First-principles data

formula, case, functional, remark, O 1s core-level shift (CLS) from the mean O binding energy in the pristine film [eV]
amorphous indium-gallium oxide (1:5 In:Ga), "O atom (neighbours Ga at 1.88 Å (which has 4 O), Ga at 1.90 Å (5 O), Ga at 1.91 Å (5 O)), defect-free, quenched sample 8", HSE06 ΔSCF on r2SCAN geometries, not checked against measurements; a learned potential made the glass, 0.60